{"compound": "(100) Ca2YGaTe5 surface", "space_group": "No. 36", "system": "outermost layer Ca2YGaTe5, subsurface Ca2YGaTe5, from the bulk band edges", "method": "r2SCAN+rVV10", "electron affinity [eV]": 4.2}
{"compound": "(11-20) ScRuSi surface", "space_group": "No. 189", "system": "outermost layer 2 Ru, subsurface 3 Si", "method": "r²SCAN", "work function [eV]": 4.5}
{"compound": "fibrous red P", "space_group": "No. 2", "system": "Cu_i", "method": "r2SCAN+rVV10 with HSE06 band edges", "remark": "further charges may be stable", "zero phonon line (hole capture at charge -1) [eV]": 2.01, "relaxation energy (hole capture at charge -1) [eV]": 0.82, "emission peak if radiative (hole capture at charge -1) [eV]": 1.19, "emission width at 300 K (hole capture at charge -1) [eV]": 0.49}
{"compound": "alpha-BaSn(PO4)2", "method": "r2SCAN with HSE06 band edges", "remark": "only lower bounds", "n type limit below conduction band [eV]": 1.10}
{"compound": "C14 HfFe2", "space_group": "P63/mmc", "system": "(0001) surface, ending in Hf over Fe and, on the other side, ending in 3 Fe over Hf", "method": "r²SCAN", "mean surface energy [J/m²]": 2.60, "mean tensile surface stress averaged over directions [N/m]": 1.3}
{"compound": "(0001) dolomite-type SrSn(BO3)2 surface", "system": "outermost layer half a plane of Sr, subsurface BO3", "method": "r²SCAN", "filled surface states above valence top [eV]": 0.39, "tensile surface stress averaged over directions [N/m]": -1.7}
{"compound": "La2TiO5", "space_group": "No. 62", "system": "H_i", "method": "DD-RSH-CAM", "transition level above valence band (+1/-1) [eV]": 4.37, "transition level below conduction band (+1/-1) [eV]": 2.40}
{"compound": "Cu2GaAlSe2S2", "space_group": "No. 5", "system": "N_S, in the growth that favours it most", "method": "r2SCAN with HSE06 band edges", "remark": "further charges may be stable", "formation energy with Fermi level in mid gap [eV]": 1.76}
{"compound": "(010) monoclinic Bi4Ti3O12 surface", "system": "outermost layer O, subsurface 3 O, from the bulk band edges", "method": "HSE06", "electron affinity [eV]": 3.3}
{"compound": "KAgHfTe2Se", "space_group": "P21/m", "system": "F on Te's site, site 2e at 0.78 0.25 0.06", "method": "r2SCAN+rVV10 with HSE06 band edges", "transition level above valence band (+1/-1) [eV]": 0.48, "transition level below conduction band (+1/-1) [eV]": 0.15}
{"compound": "(100) NiSbF surface", "space_group": "No. 59", "system": "outermost layer half a plane of NiSbF, subsurface NiSbF", "method": "r²SCAN", "work function [eV]": 5.0}
{"compound": "(110) Cr2Al surface", "space_group": "No. 139", "system": "outermost layer Cr2Al, subsurface Cr2Al", "method": "r²SCAN", "moment within spheres of topmost atoms (Cr) [μB]": 3.08}